{"formula": "Al2MnV", "sg": "P4/mmm", "case": "+3% biaxial strain parallel to (001), zero out-of-plane strain", "xc": "PBEsol", "strain energy per atom [meV/atom]": 23.44, "average in-plane stress (σ_xx + σ_yy)/2 (tensile > 0) [GPa]": 8.889}
{"formula": "NiRu9", "sg": "P-6m2", "case": "biaxial ε_∥ = -2.4%, (0001) plane", "xc": "GFN1-xTB (tight binding)", "strain energy per atom [meV/atom]": 23.73, "average in-plane stress (σ_xx + σ_yy)/2 (tensile > 0) [GPa]": -12.28}
{"formula": "Ni5PdPtCo", "sg": "P4/mmm", "case": "uniaxially strained by -0.5% along [110]", "xc": "SevenNet-l3i5 (machine-learned potential)", "strain energy per atom [meV/atom]": 0.164, "uniaxial stress (tension positive) [GPa]": -0.856}
{"formula": "InSc2YN", "sg": "P4/mmm", "case": "biaxial ε_∥ = +1.5%, (100) plane", "xc": "MACE-MPA-0 (machine-learned potential)", "strain energy per atom [meV/atom]": 4.172, "average in-plane stress (σ_xx + σ_yy)/2 (tensile > 0) [GPa]": 2.207}
{"formula": "Ca2GeS4", "sg": "P2_1/m", "case": "uniaxially strained by +1.2% along [001]", "xc": "PBEsol", "strain energy per atom [meV/atom]": 0.588, "uniaxial stress (tension positive) [GPa]": 0.803}
{"formula": "GaTi3C", "sg": "Pm-3m", "case": "biaxial ε_∥ = +1.5%, (001) plane", "xc": "PET-OMat-S (machine-learned potential)", "strain energy per atom [meV/atom]": 6.310, "average in-plane stress (σ_xx + σ_yy)/2 (tensile > 0) [GPa]": 4.597}
{"formula": "AlIn2PAs2", "sg": "Pm", "case": "+2% strain along the [001] axis, no transverse cell relaxation", "xc": "MACE-MPA-0 (machine-learned potential)", "strain energy per atom [meV/atom]": 3.748, "uniaxial stress (tension positive) [GPa]": 2.243}
{"formula": "Co3Pt2Mn", "sg": "C2/m", "case": "uniaxially strained by -0.75% along [010]", "xc": "PET-OMat-S (machine-learned potential)", "strain energy per atom [meV/atom]": 0.473, "uniaxial stress (tension positive) [GPa]": -1.756}
{"formula": "Ba3BiAs4", "sg": "Immm", "case": "+2.25% uniaxial strain along [001]", "xc": "r2SCAN", "strain energy per atom [meV/atom]": 2.344, "uniaxial stress (tension positive) [GPa]": 1.040}
{"formula": "zinc blende CdS", "sg": "F-43m", "case": "uniaxially strained by +2% along [110]", "xc": "Stillinger-Weber (force field)", "strain energy per atom [meV/atom]": 3.147, "uniaxial stress (tension positive) [GPa]": 2.015}
{"formula": "AgCo7", "sg": "P-6m2", "case": "+2.4% strain along the [11-20] axis, no transverse cell relaxation", "xc": "EAM (force field)", "strain energy per atom [meV/atom]": 4.559, "uniaxial stress (tension positive) [GPa]": 4.934}
{"formula": "Ga2Y2Se", "sg": "R-3m", "case": "biaxial ε_∥ = +1.5%, (0001) plane", "xc": "PET-MAD-S 1.6 (machine-learned potential)", "strain energy per atom [meV/atom]": 4.845, "average in-plane stress (σ_xx + σ_yy)/2 (tensile > 0) [GPa]": 2.192}